First-principles data

## ZnInGaO4 (space group R3m), vacancy on Ga's site, ordered model, charge -3, no free-carrier scattering, 1e20 defects/cm³, 300 K, relaxation-time approximation
r2SCAN + T-matrix and Boltzmann transport results
remark: this method missed its lab check on dopants that give free carriers; the defect's scattering is probably a little low; the real, disordered material conducts heat much less well; a lower structure may have been missed; this charge state may not be the stable one
frequency below which phonons contribute 50% of κ$_{L}$: 1.3 THz
Λ$_{ph}$ at 50% cumulative κ$_{ph}$: 240 nm

## tBuNH2 adsorbed on α-quartz SiO2(0001) with 9.7 geminal silanols per nm², coverage 0.70 per nm², intact
HSE06-D3//r2SCAN+rVV10 results
remark: the same calculation in r2SCAN+rVV10 missed its lab check
adsorption energy E$_{ads}$ (negative = exothermic): -0.83 eV